Calculated properties

Compound & System & Functional & Remark & Result \\
\hline
Pbcn Hf$_{0.5}$Zr$_{0.5}$O$_{2}$ (100) slab in vacuum (6 cation layers) & indices defined for lattice constants 4.9, 5.7, 5.2 Å, hafnium and zirconium occupying alternate planes, double-sided adsorption with 1 HF per side in a 30 Å² cell & one-shot HSE06 on r2SCAN+rVV10 orbitals and geometries & not checked against measurements; the bare film is only metastable & E$_{ads}$ per HF on the clean slab (negative if exothermic) -2.410 eV \\
Pbcn ZrO$_{2}$ (100) slab in vacuum (6 cation layers) & hkl in the 5.0 × 5.6 × 5.2 Å cell setting, 1 H$_{2}$O/29 Å² adsorbed on each face & r2SCAN+rVV10 & this method missed its lab check; the Pbcn crystal isn't quite a minimum; the bare film is only metastable & E$_{ads}$ per H$_{2}$O on the clean slab (negative if exothermic) -2.370 eV \\
a free-standing (001) film of 6 cation layers cut from polar orthorhombic (Pca21) HfO2 & polar axis c, with 1 H2O taken up on each face per 26 Å² cell, faces named by its polarization as cut & r2SCAN+rVV10 & this method missed its lab check; the film left that phase as it relaxed, and what it became depends on the search; rough, as the bare film leaves this phase & E$_{ads}$ per H$_{2}$O on the clean slab (negative if exothermic) -1.965 eV \\